Formula & Space group & System & Theory & Remark & Result \\
\hline
monoclinic As$_{2}$Se$_{3}$ & P2$_{1}$/c & nickel at an interstitial site (Ni$_{\mathrm{i}}$) & DD-RSH-CAM & this charge state isn't settled & distance from the Ni atom to its nearest neighbour, Se (charge +2) 2.58 Å; distance from the Ni atom to its nearest neighbour, Se (charge +1) 2.55 Å; distance from the Ni atom to its nearest neighbour, As (charge -2) 2.43 Å \\
wurtzite AlN & P63mc & interstitial Cr, charge +3, 3 unpaired electrons & HSE06 (partly with r2SCAN force constants) + T-matrix & not checked against measurements; the defect's scattering is probably a little low; a charged defect's resonance can depend on the cell's size; leaves out scattering by the defect's spin or reorientation & lowest resonant phonon-scattering frequency (sharp or broad, from the scattering phase shifts) 4.5 THz \\
dimerized Si(100)-(2×1) with one terminal Si-Cl bond per dimer atom & - & etch step (*Si)2(*SiCl)SiCl + ClF(g) → (*Si)2SiClF + *SiCl2 (ClF breaking the Si-Si dimer bond), simulation cell of 1.18 nm² & rev-vdW-DF2//r2SCAN+rVV10 & not checked against measurements & adsorption energy before reaction (negative if bound) -0.22 eV; reaction energy (from the separated reactants to the product, at the best site found) -3.66 eV \\
crystalline AlP (F-43m) containing 6.25 C_P impurities per hundred P sites (1.5×10²¹ cm⁻³) & - & neutral dopants on a regular lattice, r2SCAN cell of the dopant-free crystal, SOC off & LAK on r2SCAN geometries & not checked against measurements & number of free holes per dopant 1 \\
amorphous In-Ga-Zn-O (In:Ga:Zn = 1:4:1) & - & O atom (bonded to 1 In, 1 Ga and 2 Zn; 3.48 Å from the defect) at interstitial H (charge -1; as a hydroxyl; nearest metals Ga at 2.3 Å, Zn at 2.6 Å, Ga at 2.6 Å, In at 2.8 Å and Zn at 2.9 Å) & HSE06 on r2SCAN geometries & such values missed their lab check; a learned potential made the glass; metals trap two of the electrons, and in HSE06 such forms are almost never as stable as charge +1; includes a lasting rearrangement of the glass & quadrupole coupling C_Q of ¹⁷O 1.99 MHz \\
CH$_{3}$CH(CH$_{3}$)OH* → CH$_{3}$CH(CH$_{2}$)OH* + H* step on an Ir(111) slab with 2.5 Me-amd per nm² already adsorbed & - & 1.61 nm² cell, Me-amd: N,N'-dimethylacetamidinate & harmonic transition-state theory on RPBE//rev-vdW-DF2 & may be too fast, as any rise to the separated fragments isn't counted; the reactant is unbound in this method, so this means little & log10 of the forward rate constant in s⁻¹ (200 °C) -0.7; log10 of the forward rate constant in s⁻¹ (300 °C) 1.5; log10 of the forward rate constant in s⁻¹ (400 °C) 3.1 \\
BN & F-43m & C on B's site next to C on B's site, charge +1, spin 1/2, about Cs symmetry, nucleus: B with 4 N at 1.54 to 1.60 Å, 2.55 Å from the atom with the most spin, mean of 2 alike & HSE & in a test radical the isotropic part was over 25% off the all-electron value & principal ¹¹B hyperfine value (smallest in size) 3.54 MHz; principal ¹¹B hyperfine value (middle in size) 4.29 MHz; principal ¹¹B hyperfine value (largest in size) 7.53 MHz; core-polarization part of the isotropic ¹¹B hyperfine coupling -0.75 MHz \\
gaseous ZrCl3(OPh) & - & name: trichloro(phenoxo)zirconium & G0W0@ωB97X-D3(BJ)//ωB97X-D3(BJ) & not checked against measurements & binding energy of occupied level 1 (counted from the highest, with levels of like energy grouped) 9.1 eV; binding energy of occupied level 2 (counted from the highest, with levels of like energy grouped) 9.7 eV; binding energy of occupied level 3 (counted from the highest, with levels of like energy grouped) 11.7 eV; binding energy of occupied level 4 (counted from the highest, with levels of like energy grouped) 11.8 eV; binding energy of occupied level 5 (counted from the highest, with levels of like energy grouped) 12.2 eV; binding energy of occupied level 6 (counted from the highest, with levels of like energy grouped) 12.4 eV \\
CH$_{3}$OH(ads) → CH$_{2}$OH(ads) + H(ads) on Ru(10$\bar{1}$5) with 1.2 nm⁻² of preadsorbed 2,4-dimethylpentadienyl & - & 1.69 nm² cell, dmpd: 2,4-dimethylpentadienyl & harmonic transition-state theory on RPBE//rev-vdW-DF2 & - & log10 of the forward rate constant in s⁻¹ (200 °C) 6.0; log10 of the forward rate constant in s⁻¹ (300 °C) 7.0; log10 of the forward rate constant in s⁻¹ (400 °C) 7.7; log10 of the backward rate constant in s⁻¹ (300 °C, per site at unit coverages) 4.5 \\
amorphous In-Ga-Zn oxide (In:Ga:Zn = 2:1:3) & - & In atom (bonded to 5 O; 3.26 Å from the defect) at interstitial H (charge -1; as a hydroxyl; nearest metals Zn at 2.4 Å, Ga at 2.4 Å, In at 2.6 Å, In at 2.8 Å and Zn at 3.0 Å) & LAK on r2SCAN geometries & such values missed their lab check, which had only other elements; a learned potential made the glass; metals trap two of the electrons, and in HSE06 such forms are almost never as stable as charge +1 & quadrupole coupling C_Q of ¹¹⁵In 305 MHz \\
amorphous In-Ga oxide (In:Ga = 1:1) & - & O atom (bonded to 3 Ga; 3.68 Å from the defect) at an O vacancy (charge +2; the missing O was bonded to 3 Ga; nearest metals Ga at 2.0 Å, Ga at 2.2 Å, Ga at 2.3 Å, Ga at 3.2 Å and In at 3.5 Å) & HSE06 on r2SCAN geometries & such values missed their lab check; a learned potential made the glass & quadrupole coupling C_Q of ¹⁷O 5.25 MHz \\
Ag at the metal/ceramic-type coincidence boundary joining Rh(111) to the Si-terminated (111) face of 3C-SiC & - & 0.75 nm² of interface per solute atom, surface cell ratio 4:3, relative rotation 30°, residual SiC strain 0.7% / 0.7% & r²SCAN & not checked against measurements; an idealized interface, with no sites tried inside the SiC; the conductor would break within itself first & free-surface segregation energy from a substitutional site in bulk Rh (negative if bound) (solute on the Rh fracture surface) -1.09 eV \\
hydroxylated α-Al$_{2}$O$_{3}$ (0001) with a bridging OH density of 15.3 nm⁻² & - & reaction O-H* + O-AlH2(NEtMe2)* → (O)2AlH(NEtMe2)* + H2 (later ligand exchange; following O-H* + AlH3(NEtMe2) → O-AlH2(NEtMe2)* + H2; the grafted Al is bonded to one O and one OH of the surface), in-plane supercell area of 1.37 nm² & HSE06-D3(BJ)//r2SCAN+rVV10 & - & calculated gap of the thin slab with its surface states (before the step) 5.66 eV; highest occupied level of the slab (before the step, relative to vacuum) -6.30 eV; lowest unoccupied level of the slab (before the step, relative to vacuum) -0.63 eV; calculated gap of the thin slab with its surface states (at the transition state) 5.12 eV \\
vacancy-compensated Gd-doped Pca2₁ Hf$_{0.5}$Zr$_{0.5}$O$_{2}$, Gd on 12.5% of cation sites and vacancies on 3.12% of O sites & - & film orientation (111), +2% biaxial strain, single quasi-random Hf$_{14}$Zr$_{14}$Gd$_{4}$O$_{62}$ supercell, lowest unconstrained path located for switching 32 formula units & r2SCAN+rVV10 & not checked against measurements; the polar phase is strongly distorted & switching barrier 53.1 meV per formula unit \\
amorphous In-Ga mixed oxide with a molar In-to-Ga ratio of 1:2 & - & O atom (bonded to 2 In and 2 Ga; to 2 In and 1 Ga without the defect; 2.38 Å from the defect) at an O vacancy holding one H (charge -1; as H on metal; the missing O was bonded to 1 In and 2 Ga; nearest metals Ga at 1.5 Å, In at 1.6 Å, Ga at 2.3 Å, Ga at 3.3 Å and In at 3.4 Å) & r²SCAN & not checked against measurements; a learned potential made the glass; metals trap two of the electrons, and in HSE06 such forms are almost never as stable as charge +1; without the cell's charged background, about 0.2 eV higher per unit of positive charge; with the core hole its sign may differ & initial-state O 1s binding-energy shift (relative to its element's mean in the defect-free film) 0.11 eV; initial-state O 1s binding-energy shift (relative to the same atom without the defect) 0.05 eV \\
single CuInP$_{2}$S$_{6}$-type layer of CuBiP$_{2}$S$_{6}$ & - & without the polar distortion, lattice held at that of the polar form & HSE06 on r2SCAN+rVV10 geometries & not checked against measurements & energy relative to the polar form 229.77 meV per 10-atom cell \\
wurtzite GaN & P63mc & As on N's site next to F on N's site, charge +1, spin 1/2, about C1 symmetry, nucleus: F with 3 Ga at 1.99 to 2.29 Å, part of the defect, 2.54 Å from the atom with the most spin & DD-PBE0 on HSE06 geometries & this charge is never the stable one & isotropic ¹⁹F hyperfine coupling a 959 MHz; axial ¹⁹F hyperfine coupling b (A∥ = a + 2b) 99.8 MHz; net spin on the atom (in its Voronoi cell) 0.099 electrons \\
GaN (P63mc) with Y on 6.25% of the Ga sites (2.7×10²¹ cm⁻³) & - & periodic array of neutral dopants, at the undoped r2SCAN lattice, no spin-orbit coupling & LAK on r2SCAN geometries & not checked against measurements & mean energy of the Y d level in the conduction band (above the valence band edge) 6.01 eV; bottom of the Y d level in the conduction band (above the valence band edge) 5.11 eV; top of the Y d level in the conduction band (above the valence band edge) 7.22 eV; filling of the Y d level in the conduction band 0.0 %; share on Y of the Y d level in the conduction band 37 % \\
beta-N$_{4}$Si$_{3}$ & P6$_{3}$/m & aluminum–oxygen complex (AlSi–ON), N site, CN = 3 (Si), d$_{avg}$ = 1.73 Å, M = 0 μB (q = 0), 1 μB (q = -1) & r²SCAN & one charge is never the lowest (negative U); such values missed their lab check & relaxation energy (charge 0, from the geometry of charge -1) 3.32 eV \\
a shorted capacitor of polar (Pca21) HfO2 (001) between Ti-ended TiN(111) electrodes & - & 8 cation planes thick, rock-salt TiN strained to fit the film, abrupt single-domain model, polarization counted from cubic fluorite, with 1/2 F added for each outermost cation at its top interface, polarized toward the top interface, planes counted from the interface that the polarization points away from & r2SCAN+rVV10 & not checked against measurements & mean cation Bader charge in cation plane 1 2.16 e; mean cation Bader charge in cation plane 2 2.65 e; mean cation Bader charge in cation plane 3 2.66 e; mean cation Bader charge in cation plane 4 2.66 e; mean cation Bader charge in cation plane 5 2.66 e; mean cation Bader charge in cation plane 6 2.65 e \\
ordered Mg$_{0.5}$Zn$_{0.5}$O & Pmc2$_{1}$ & gadolinium incorporated on the zinc sublattice (GdZn), atomically ordered alloy & DD-RSH-CAM & a further charge may be stable; this method missed its lab check & highest stable charge 1 e; lowest stable charge 0.00 e \\
diamond-cubic Ge & Fd-3m & Sn on Ge's site next to interstitial F, at the measured lattice, charge +1, atom: Ge with 1 F at 1.88 Å and 3 Ge at 2.42 to 2.43 Å, 1.9 Å from the defect & HSE06 ΔSCF on r2SCAN geometries & such values missed their lab check; one k-point can split like atoms by about 0.3 eV & core-level Ge 2p binding-energy shift (relative to the perfect crystal) 0.97 eV \\
pristine Mo(110) & - & band of the symmetric Mo-C stretch of CH2 bonded to C and three Mo (mixed with the skeletal bend at CH2 bonded to C and three Mo; skeletal bend at Mo bonded to C and 10 Mo; one mode per cell) at the reacting site after the step ZnEt2 → ZnEt* + Et*, in-plane cell area of 1.1 nm² & rev-vdW-DF2 & such values missed their lab check in r2SCAN+rVV10; the product may have lower forms & harmonic wavenumber 432 cm-1 \\
β-Ga2O3 & C2/m & Ca on Ga's site next to N on O's site, charge +3, spin 1/2, on the O site with 3 Ga at a mean 1.91 Å and the Ga site with 6 O at a mean 2.00 Å, about C1 symmetry, nucleus: O with 1 N at 1.33 Å and 1 Ga at 2.02 Å, 1.33 Å from the atom with the most spin & r2SCAN on HSE06 geometries & - & quadrupole coupling eQVzz/h of ¹⁷O -11.4 MHz; net spin on the atom (in its Voronoi cell) 0.157 electrons \\